{"formula": "the aqueous reaction HF + SiH(NH2)2(NHSiH3) → SiH3(NH2) + SiHF(NH2)2", "case": "undissociated molecules at 1 mol/L in pure water, no explicit solvent", "xc": "r2SCAN-D4/SMD//B3LYP-D4", "remark": "checked against only a few measurements; the continuum hydrates HF too weakly", "Gibbs energy of reaction at 25 °C [kJ/mol]": -86.9}
{"formula": "the aqueous reaction H3PO4 + SiF3(OAs(OH)2) → SiF3(OP(O)(OH)2) + As(OH)3", "case": "undissociated molecules at 1 mol/L in pure water, no explicit solvent", "xc": "LC-ωPBE-D3(BJ)/SMD//B3LYP-D4", "remark": "checked against only a few measurements", "Gibbs energy of reaction at 25 °C [kJ/mol]": 19.8}
{"formula": "reaction H2O + Si(OH)3(OGa(OH)2(H2O)) → Si(OH)4 + Ga(OH)3(H2O) in aqueous solution", "case": "in pure water, 1 M undissociated molecules, continuum solvation only", "xc": "r2SCAN-D4/SMD//B3LYP-D4", "remark": "checked against only a few measurements", "Gibbs energy of reaction at 25 °C [kJ/mol]": 11.9}
{"formula": "aqueous reaction H2O + [BF2(OH)(OSiH3)]⁻ → [BF2(OH)2]⁻ + SiH3(OH)", "case": "in pure water, 1 M undissociated molecules, continuum solvation only", "xc": "LC-ωPBE-D3(BJ)/SMD//B3LYP-D4", "remark": "checked against only a few measurements", "Gibbs energy of reaction at 25 °C [kJ/mol]": 4.6}
{"formula": "aqueous-phase reaction between H2O and InCl2(SbH2)(H2O) forming InCl2(OH)(H2O) and SbH3", "case": "in pure water, 1 M undissociated molecules, continuum solvation only", "xc": "ωB97M-V/SMD//B3LYP-D4", "remark": "checked against only a few measurements", "Gibbs energy of reaction at 25 °C [kJ/mol]": 65.5, "electronic energy of reaction [kJ/mol]": 87.7}
{"formula": "aqueous-phase reaction between HF and SiF2(NHSiH3)2 forming SiF3(NHSiH3) and SiH3(NH2)", "case": "in pure water, 1 M undissociated molecules, continuum solvation only", "xc": "ωB97M-V/C-PCM//B3LYP-D4", "remark": "checked against only a few measurements", "Gibbs energy of reaction at 25 °C [kJ/mol]": -57.0}
{"formula": "aqueous-phase reaction of Ga(OH)2(OGa(OH)2(H2O))(H2O) with NH3 to give Ga(OH)2(NH2)(H2O) and Ga(OH)3(H2O)", "case": "in pure water, 1 M undissociated molecules, continuum solvation only", "xc": "PBE0-D3(BJ)/SMD//B3LYP-D4", "remark": "checked against only a few measurements", "Gibbs energy of reaction at 25 °C [kJ/mol]": -0.2}
{"formula": "aqueous-phase reaction between CH3C(O)OOH and Si(OH)3(AsH2) forming CH3COOH and Si(OH)3(OAsH2)", "case": "in pure water, 1 M undissociated molecules, continuum solvation only", "xc": "DLPNO-CCSD(T)/CBS//B3LYP-D4 plus ωB97M-V/SMD solvation", "remark": "checked against only a few measurements", "Gibbs energy of reaction at 25 °C [kJ/mol]": -403.8}
{"formula": "aqueous-phase reaction between Br2 and Al(OH)2(SbH2)(H2O) forming SbH2Br and AlBr(OH)2(H2O)", "case": "in pure water, 1 M undissociated molecules, continuum solvation only", "xc": "ωB97M-V/SMD//B3LYP-D4", "remark": "checked against only a few measurements", "Gibbs energy of reaction at 25 °C [kJ/mol]": -310.8, "electronic energy of reaction [kJ/mol]": -312.0}
{"formula": "aqueous-phase reaction between H2O and Ge(OH)3(OGeH3) forming GeH3(OH) and Ge(OH)4", "case": "in pure water, 1 M undissociated molecules, continuum solvation only", "xc": "DLPNO-CCSD(T)/CBS//B3LYP-D4 plus ωB97M-V/SMD solvation", "remark": "checked against only a few measurements", "Gibbs energy of reaction at 25 °C [kJ/mol]": 0.4}
{"formula": "aqueous-phase reaction between Si(OH)3(SiH2CH3) and H2O forming SiH3(CH3) and Si(OH)4", "case": "in pure water, 1 M undissociated molecules, continuum solvation only", "xc": "LC-ωPBE-D3(BJ)/SMD//B3LYP-D4", "remark": "checked against only a few measurements", "Gibbs energy of reaction at 25 °C [kJ/mol]": -118.9}
{"formula": "step Si(OH)3(OB(OH)2) + H2O2 → B(OH)2(OOH) + Si(OH)4 in aqueous medium", "case": "in pure water, 1 M undissociated molecules, continuum solvation only", "xc": "LC-ωPBE-D3(BJ)/SMD//B3LYP-D4", "remark": "checked against only a few measurements", "Gibbs energy of reaction at 25 °C [kJ/mol]": 7.6}
{"formula": "aqueous-phase reaction between Si(CH3)3(OSiH3) and NH2OH forming Si(CH3)3(ONH2) and SiH3(OH)", "case": "in pure water, 1 M undissociated molecules, continuum solvation only", "xc": "ωB97M-V/C-PCM//B3LYP-D4", "remark": "checked against only a few measurements", "Gibbs energy of reaction at 25 °C [kJ/mol]": 21.3}
{"formula": "aqueous-phase reaction between H2O2 and GeCl3(OGeH3) forming GeCl3(OOH) and GeH3(OH)", "case": "in pure water, 1 M undissociated molecules, continuum solvation only", "xc": "r2SCAN-D4/SMD//B3LYP-D4", "remark": "checked against only a few measurements", "Gibbs energy of reaction at 25 °C [kJ/mol]": 25.1}
{"formula": "aqueous-phase reaction between HF and Si(OH)2(NH2)(OSiH3) forming SiF(OH)2(NH2) and SiH3(OH)", "case": "in pure water, 1 M undissociated molecules, continuum solvation only", "xc": "ωB97M-V/C-PCM//B3LYP-D4", "remark": "checked against only a few measurements", "Gibbs energy of reaction at 25 °C [kJ/mol]": -29.8}
{"formula": "aqueous-phase reaction between HF and Si(SiH3)(OSiH3)3 forming SiF(OSiH3)3 and SiH4", "case": "in pure water, 1 M undissociated molecules, continuum solvation only", "xc": "DLPNO-CCSD(T)/CBS//B3LYP-D4 plus ωB97M-V/SMD solvation", "remark": "checked against only a few measurements; the continuum hydrates HF too weakly", "Gibbs energy of reaction at 25 °C [kJ/mol]": -154.7}
{"formula": "aqueous-phase reaction between SiF(NHSiH3)3 and NH2OH forming SiF(ONH2)(NHSiH3)2 and SiH3(NH2)", "case": "in pure water, 1 M undissociated molecules, continuum solvation only", "xc": "r2SCAN-D4/SMD//B3LYP-D4", "remark": "checked against only a few measurements", "Gibbs energy of reaction at 25 °C [kJ/mol]": -23.8}
{"formula": "aqueous-phase reaction between Si(OH)3(CH3) and S(O)2(OH)(OOH) forming Si(OH)3(OCH3) and H2SO4", "case": "in pure water, 1 M undissociated molecules, continuum solvation only", "xc": "PBE0-D3(BJ)/SMD//B3LYP-D4", "remark": "checked against only a few measurements", "Gibbs energy of reaction at 25 °C [kJ/mol]": -342.1}
{"formula": "aqueous-phase reaction between HF and Si(OH)(OSiH3)(NHSiH3)2 forming SiH3(NH2) and SiF(OH)(OSiH3)(NHSiH3)", "case": "in pure water, 1 M undissociated molecules, continuum solvation only", "xc": "DLPNO-CCSD(T)/CBS//B3LYP-D4 plus ωB97M-V/SMD solvation", "remark": "checked against only a few measurements; the continuum hydrates HF too weakly", "Gibbs energy of reaction at 25 °C [kJ/mol]": -70.7}
{"formula": "aqueous-phase reaction between H2O and GeH(OH)(GeH3)2 forming H2 and Ge(OH)2(GeH3)2", "case": "in pure water, 1 M undissociated molecules, continuum solvation only", "xc": "PBE0-D3(BJ)/SMD//B3LYP-D4", "remark": "checked against only a few measurements", "Gibbs energy of reaction at 25 °C [kJ/mol]": -11.7}
{"formula": "the aqueous reaction CH3C(O)OOH + GeF2(GeH3)2 → CH3COOH + GeF2(GeH3)(OGeH3)", "case": "undissociated molecules at 1 mol/L in pure water, no explicit solvent", "xc": "PBE0-D3(BJ)/SMD//B3LYP-D4", "remark": "checked against only a few measurements", "Gibbs energy of reaction at 25 °C [kJ/mol]": -360.0}
{"formula": "reaction H2O2 + Ti(NH2)3(NHTi(NH2)3) → Ti(NH2)4 + Ti(NH2)3(OOH) in aqueous solution", "case": "in pure water, 1 M undissociated molecules, continuum solvation only", "xc": "ωB97M-V/SMD//B3LYP-D4", "remark": "checked against only a few measurements", "Gibbs energy of reaction at 25 °C [kJ/mol]": -24.9, "electronic energy of reaction [kJ/mol]": -13.0}
{"formula": "aq. reaction yielding SiH3(NH2) + Si(NH2)2(OSiH3)(OP(O)(OH)2) from Si(NH2)2(OSiH3)(NHSiH3) + H3PO4", "case": "in pure water, 1 M undissociated molecules, continuum solvation only", "xc": "PBE0-D3(BJ)/SMD//B3LYP-D4", "remark": "checked against only a few measurements", "Gibbs energy of reaction at 25 °C [kJ/mol]": -58.7}
{"formula": "aqueous reaction Si(OH)(NH2)2(N(SiH3)2) + H3PO4 → Si(OH)(NH2)2(OP(O)(OH)2) + SiH3(NHSiH3)", "case": "in pure water, 1 M undissociated molecules, continuum solvation only", "xc": "PBE0-D3(BJ)/SMD//B3LYP-D4", "remark": "checked against only a few measurements", "Gibbs energy of reaction at 25 °C [kJ/mol]": -64.5}
{"formula": "aqueous reaction HOOCCOOH + Si(OH)3(OAl(OH)2(H2O)) → Al(OH)2(OC(O)(C(O)(OH)))(H2O) + Si(OH)4", "case": "in pure water, 1 M undissociated molecules, continuum solvation only", "xc": "ωB97M-V/SMD//B3LYP-D4", "remark": "checked against only a few measurements", "Gibbs energy of reaction at 25 °C [kJ/mol]": -4.9, "electronic energy of reaction [kJ/mol]": -0.4}
{"formula": "step [Ga(OH)3(NH2)]⁻ + HCl → [GaCl(OH)3]⁻ + NH3 in aqueous medium", "case": "in pure water, 1 M undissociated molecules, continuum solvation only", "xc": "r2SCAN-D4/SMD//B3LYP-D4", "remark": "checked against only a few measurements", "Gibbs energy of reaction at 25 °C [kJ/mol]": -129.1}
{"formula": "reaction NH3 + Si(OH)3(OAl(OH)2(H2O)) → Si(OH)4 + Al(OH)2(NH2)(H2O) in aqueous solution", "case": "in pure water, 1 M undissociated molecules, continuum solvation only", "xc": "PBE0-D3(BJ)/SMD//B3LYP-D4", "remark": "checked against only a few measurements", "Gibbs energy of reaction at 25 °C [kJ/mol]": -11.0}
{"formula": "the aqueous reaction HF + GeH(OH)2(GeH3) → GeH4 + GeHF(OH)2", "case": "undissociated molecules at 1 mol/L in pure water, no explicit solvent", "xc": "r2SCAN-D4/SMD//B3LYP-D4", "remark": "checked against only a few measurements; the continuum hydrates HF too weakly", "Gibbs energy of reaction at 25 °C [kJ/mol]": -51.2}
{"formula": "aqueous-phase reaction between HF and GeF3(GeH3) forming GeF4 and GeH4", "case": "in pure water, 1 M undissociated molecules, continuum solvation only", "xc": "DLPNO-CCSD(T)/CBS//B3LYP-D4 plus ωB97M-V/SMD solvation", "remark": "checked against only a few measurements; the continuum hydrates HF too weakly", "Gibbs energy of reaction at 25 °C [kJ/mol]": 35.5}
{"formula": "aqueous-phase reaction between Si(CH3)(OSiH3)3 and NH2OH forming Si(CH3)(ONH2)(OSiH3)2 and SiH3(OH)", "case": "in pure water, 1 M undissociated molecules, continuum solvation only", "xc": "LC-ωPBE-D3(BJ)/SMD//B3LYP-D4", "remark": "checked against only a few measurements", "Gibbs energy of reaction at 25 °C [kJ/mol]": 20.9}
{"formula": "aqueous-phase reaction between HF and SiF(OH)(OSiH3)2 forming SiH3(OH) and SiF2(OH)(OSiH3)", "case": "in pure water, 1 M undissociated molecules, continuum solvation only", "xc": "PBE0-D3(BJ)/SMD//B3LYP-D4", "remark": "checked against only a few measurements; the continuum hydrates HF too weakly", "Gibbs energy of reaction at 25 °C [kJ/mol]": -20.1}
{"formula": "aqueous-phase reaction between CH3C(O)OOH and Si(GeH3)(SiH3)2(SiH2OH) forming CH3COOH and Si(GeH3)(SiH3)2(OSiH2OH)", "case": "in pure water, 1 M undissociated molecules, continuum solvation only", "xc": "r2SCAN-D4/SMD//B3LYP-D4", "remark": "checked against only a few measurements", "Gibbs energy of reaction at 25 °C [kJ/mol]": -480.0}